Computed values

Silver at an interstitial site (Ag_i) in α-quartz germanium dioxide in P3121 was studied in hybrid DFT (HSE06) (remark: a lower state may be missing; a less sure level; this method missed its lab check on levels), where its zero phonon line (electron capture at charge +2) equals 4.69 eV, its relaxation energy (electron capture at charge +2) equals 1.07 eV, its mean phonon energy (electron capture at charge +2) equals 63 meV, its classical barrier to nonradiative capture (electron capture at charge +2) equals 3.06 eV, its emission peak if radiative (electron capture at charge +2) equals 3.62 eV and its emission width at 300 K (electron capture at charge +2) equals 0.67 eV.

Within hybrid DFT (HSE06), gadolinium substituting for zinc (Gd_Zn) in sphalerite zinc telluride (remark: this method missed its lab check on levels) is found to have a zero phonon line (hole capture at charge 0) of 1.92 eV, a relaxation energy (hole capture at charge 0) of 0.31 eV, a mean phonon energy (hole capture at charge 0) of 15 meV, a lower bound on the Huang Rhys factor (hole capture at charge 0) of 21.5, a classical barrier to nonradiative capture (hole capture at charge 0) of 2.07 eV and an emission peak if radiative (hole capture at charge 0) of 1.61 eV.

Within r2SCAN with HSE06 band edges + a polaron self-interaction correction, strontium substituting for tantalum (Sr_Ta) in ferroelectric lithium tantalate is found to have a zero phonon line (electron capture at charge -2) of 3.69 eV, a relaxation energy (electron capture at charge -2) of 1.49 eV, a mean phonon energy (electron capture at charge -2) of 63 meV, a lower bound on the Huang Rhys factor (electron capture at charge -2) of 23.5, a classical barrier to nonradiative capture (electron capture at charge -2) of 0.81 eV and an emission width at 300 K (electron capture at charge -2) of 0.79 eV.

Within hybrid DFT (HSE06), gold substituting for arsenic (Au_As) in monoclinic arsenic triselenide in P21/c (on the 4e site with 3 Se neighbours at a mean 2.43 Å) (remark: a lower state may be missing) is found to have a zero phonon line (electron capture at charge 0) of 1.22 eV, a relaxation energy (electron capture at charge 0) of 0.25 eV, a mean phonon energy (electron capture at charge 0) of 17 meV, a lower bound on the Huang Rhys factor (electron capture at charge 0) of 15.2, a classical barrier to nonradiative capture (electron capture at charge 0) of 0.93 eV and an emission peak if radiative (electron capture at charge 0) of 0.97 eV.

Within hybrid DFT (HSE06), tantalum at an interstitial site (Ta_i) in cubic lanthanum oxide in Ia-3 (remark: a lower state may be missing; an unsure finite-size correction; a charge may not be stable; this method missed its lab check on levels) is found to have a zero phonon line (hole capture at charge +4) of 3.26 eV, a relaxation energy (hole capture at charge +4) of 1.21 eV, a mean phonon energy (hole capture at charge +4) of 59 meV, a lower bound on the Huang Rhys factor (hole capture at charge +4) of 20.4, a classical barrier to nonradiative capture (hole capture at charge +4) of 0.88 eV and an emission peak if radiative (hole capture at charge +4) of 2.06 eV.

Chromium substituting for gallium (Cr_Ga) in ordered Ga0.25Al0.75P in P-43m (an ordered alloy) was studied in DD-RSH-CAM (remark: this method missed its lab check on levels), where its zero phonon line (electron capture at charge 0) equals 1.39 eV, its relaxation energy (electron capture at charge 0) equals 0.25 eV, its mean phonon energy (electron capture at charge 0) equals 41 meV, its lower bound on the Huang Rhys factor (electron capture at charge 0) equals 6.0, its classical barrier to nonradiative capture (electron capture at charge 0) equals 1.30 eV and its emission peak if radiative (electron capture at charge 0) equals 1.14 eV.

Rhodium substituting for aluminum (Rh_Al) in luzonite Ga0.75Al0.25As (an ordered alloy) was studied in r2SCAN with HSE06 band edges (remark: a lower state may be missing; a charge may not be stable), where its zero phonon line (electron capture at charge +1) equals 1.02 eV.

Within hybrid DFT (HSE06), nickel substituting for silicon (Ni_Si) in zircon-type ZrSiO4 (remark: this method missed its lab check on levels) is found to have a zero phonon line (hole capture at charge -2) of 3.33 eV, a relaxation energy (hole capture at charge -2) of 1.03 eV, a mean phonon energy (hole capture at charge -2) of 83 meV, a lower bound on the Huang Rhys factor (hole capture at charge -2) of 12.4, a classical barrier to nonradiative capture (hole capture at charge -2) of 1.29 eV and an emission peak if radiative (hole capture at charge -2) of 2.30 eV.